Task: estimate the r²SCAN+rVV10 result for Bi$_{2}$GeTe$_{4}$ [R-3m, no. 166].
Answer: net magnetic moment 0.00 μB/atom

Task: estimate the r²SCAN+U result for SrMgV(PO4)2 [P-1].
Answer: net magnetic moment 0.00 μB/atom

Task: estimate the r²SCAN+rVV10 result for InLiS$_{4}$Zn$_{2}$ [I-42m, no. 121].
Answer: net magnetic moment 0.00 μB/atom

Q: What does r²SCAN+rVV10 give for OSr$_{2}$Te [P4/nmm, no. 129]?
A: The net magnetic moment is 0.00 μB/atom.

Q: What does r2SCAN give for La$_{4}$Pt$_{3}$Zn [Pmm2, no. 25]?
A: The net magnetic moment is 0.00 μB/atom.

Task: estimate the r2SCAN result for CuGa$_{3}$Hf$_{2}$ [Cm, no. 8].
Answer: net magnetic moment 0.00 μB/atom

Task: estimate the r²SCAN+rVV10 result for MoN$_{2}$Zr [P6$_{3}$/mmc, no. 194].
Answer: net magnetic moment 0.00 μB/atom

Q: What does r²SCAN+rVV10 give for Cu$_{4}$In$_{9}$La$_{11}$ [Cmmm, no. 65]?
A: The net magnetic moment is 0.00 μB/atom.

Task: estimate the r²SCAN+rVV10 result for BiInO$_{4}$ [Cmmm, no. 65].
Answer: net magnetic moment 0.00 μB/atom

Q: What does HSE06 give for CdCu$_{2}$GeS$_{3}$Te [C2, no. 5]?
A: The net magnetic moment is 0.00 μB/atom.

Task: estimate the r²SCAN+rVV10 result for Ta4BTe8 [Pbam].
Answer: net magnetic moment 0.00 μB/atom

Task: estimate the r2SCAN result for Co$_{4}$CuS$_{8}$ [F-43m, no. 216].
Answer: net magnetic moment 0.00 μB/atom